DFT results

| compound | method | result |
|---|---|---|
| R-3m NaHoS<sub>2</sub> (0001) on top of Cmc2<sub>1</sub> dicesium trisulfide (110) | r²SCAN+rVV10 | ideal work of separation (W<sub>sep</sub>) 0.468 J/m2; shortest distance across the interface 2.75 Å; interface dipole -0.958 eV |
| F-43m SiC(110) on R-3m Bi2Se3(0001) | r²SCAN+rVV10 with HSE06 band edges | valence-band offset (SiC minus Bi<sub>2</sub>Se<sub>3</sub>) -0.315 eV; conduction-band offset (SiC minus Bi<sub>2</sub>Se<sub>3</sub>) 1.69 eV |